Computed values

- amorphous SiO2 with 4.1 OH per nm², bis(ethylcyclopentadienyl)ruthenium adsorbed on a full inhibitor layer of methanesulfonic acid (bound by MeSO3H + OH* → CH3SO3* + H2O; 3.4 per nm²), 1.45 nm² cell, gas at 10 Pa: transition-state theory on ωB97M-V//r²SCAN+rVV10 (remark: not checked against measurements; one patch of a glass that a learned potential made; the slab has a lower form; with estimated vibrations) base-10 logarithm of the equilibrium fractional coverage of the intact adsorbate at 250 °C, without reactions -6.8